Computed values

Within r2SCAN on HSE06 geometries, the F-Fe pair (FN–FeGa) in wurtzite gallium(III) nitride [P63mc, hexagonal] (charge +2, spin 5/2, about Cs symmetry) is found to have a summed spin population Σρ(F) of 0.07 electrons, a summed spin population Σρ(Fe) of 4.00 electrons, a summed spin population Σρ(Ga) of 0.12 electrons and a summed spin population Σρ(N) of 0.81 electrons.
F on O's site next to N on O's site in monoclinic ZrO2 [P21/c] (charge -1, spin 1/2, on the O site with 4 Zr at a mean 2.21 Å and the O site with 3 Zr at a mean 2.09 Å, about C1 symmetry) was studied in DFT-HSE06, where its summed spin population Σρ(F) equals 0.01 electrons, its summed spin population Σρ(N) equals 0.00 electrons, its summed spin population Σρ(O) equals 0.30 electrons and its summed spin population Σρ(Zr) equals 0.69 electrons.
The F-Zr pair (FO–ZrSi) in quartz (silicon dioxide) [P3221, trigonal] (charge 0, spin 1/2, about C1 symmetry) was studied in DFT-HSE06 (remark: this charge is never the stable one), where its summed spin population Σρ(F) equals 0.10 electrons, its summed spin population Σρ(O) equals 0.23 electrons, its summed spin population Σρ(Si) equals 0.18 electrons and its summed spin population Σρ(Zr) equals 0.48 electrons.
Within r2SCAN on HSE06 geometries, F on O's site next to Y on Hf's site in HfO2 [Pca21] (charge +1, spin 1/2, on the O site with 3 Hf at a mean 2.10 Å, about C1 symmetry) (remark: the electron may be partly the host's own) is found to have a summed spin population Σρ(F) of 0.00 electrons, a summed spin population Σρ(Hf) of -0.04 electrons, a summed spin population Σρ(O) of 1.04 electrons and a summed spin population Σρ(Y) of 0.00 electrons.
Within r2SCAN on HSE06 geometries, the F-H pair (F_O–H_i) in HfSiO4 (hafnium orthosilicate) [I41/amd, tetragonal] (charge +1, spin 1/2, about C1 symmetry) (remark: this charge is never the stable one) is found to have a summed spin population Σρ(F) of 0.06 electrons, a summed spin population Σρ(H) of 0.62 electrons, a summed spin population Σρ(Hf) of 0.01 electrons, a summed spin population Σρ(O) of 0.30 electrons and a summed spin population Σρ(Si) of 0.01 electrons.
Within PBEsol on HSE06 geometries, F on O's site next to N on O's site in Si2N2O [Cmc21] (charge +1, spin 1/2, about Cs symmetry) is found to have a summed spin population Σρ(F) of 0.00 electrons, a summed spin population Σρ(N) of 0.96 electrons, a summed spin population Σρ(O) of 0.03 electrons and a summed spin population Σρ(Si) of 0.02 electrons.